Calculated properties

K2AuI2Br3 [P1, No. 1] by HSE06 (remark: doubtful) -> me* 0.26 m_e
ScAu4 (001) surface [I4/m, No. 87], film 8.1 angstroms in thickness by HSE03 -> calculated band gap 0.0 eV
ZnBiO3 [P-1, No. 2] by HSE06 (remark: doubtful) -> calculated largest Eg near the Fermi energy 2.194 eV
Ga2Te5 [Cmc21, No. 36], free-standing 2D crystal, 1 ML by r2SCAN+D3(BJ) -> ionization potential (IP) 5.1 eV
HfTa3C2As2 [P3m1, No. 156] by rev-vdW-DF2 -> electronic DOS in a window of about ±0.4 eV centered on the Fermi energy 0.266 states/eV per atom
SrRuCoO6 [P312, No. 149] by PBEsol -> largest local magnetic moment (spin contribution) 0.614 Bohr magnetons
CsCl-type ScCo (110) surface, film 8.7 angstroms in thickness by HSE06 -> largest local magnetic moment (spin contribution) 1.647 Bohr magnetons
VNi2Ga (110) surface [Fm-3m, No. 225], film 8.1 angstroms in thickness by LDA (remark: doubtful: it includes the strain energy of another functional's geometry) -> surface energy per unit area 2.2 J/m^2
Y6C2N [C2/m], (010) surface, 3.5 Å film by BEEF-vdW -> WF 2.9 eV
Ti3Ni, (001) film, about 8 Å thick, with Fe for the outermost Ni by PBEsol -> average nearest-neighbor distance 2.411 Å, thickness excluding van der Waals radii 6.095 Å, minimum distance d_min from a substitution site to any atom in the rest of the slab 2.253 Å
Fe4Sb4Se3S [P1, No. 1] by r2SCAN -> V/N 18 Å³/atom
Ta3Pt [Pm-3n], Al substituting for Pt, 1 in 8 by HSE06 -> electronic DOS in a window of about ±0.4 eV centered on the Fermi energy 0.598 states/eV per atom
ScBr3, Se dopant on a Br site (Se_Br) in a sheet, 4.17% Se-doped by r2SCAN+D3(BJ)-ATM -> ionization potential (IP) 7.2 eV
Y5NiAu4 (101) surface [P4/mmm, No. 123], film 3.4 angstroms in thickness by r2SCAN -> electronic DOS in a window of about ±0.2 eV centered on the Fermi energy 1.318 states/eV per atom
PtAl4Ga [P4/mmm, No. 123] by HSE06 -> calculated band gap 0.0 eV
TaW5Au2 [P-4m2] by PBEsol -> electronic DOS in a window of about ±0.4 eV centered on the Fermi energy 0.800 states/eV per atom